Computed values

CdSn2Se2Te in Imm2 by MACE-MPA-0 (machine-learned potential) -> ΔE_f -0.39 eV/atom
Ni2GeSi in Pmn21 by WC -> calculated electronic band gap 0.00 eV
ordered Mg0.5Zn0.5Se in P3m1 by PET-MAD-S 1.6 (machine-learned potential) -> lowest zone-center optical phonon frequency (negative if imaginary) 56.94 cm-1
MoSeTe, two-dimensional crystal by DFT-LDA (remark: doubtful) -> ionization potential 5.88 eV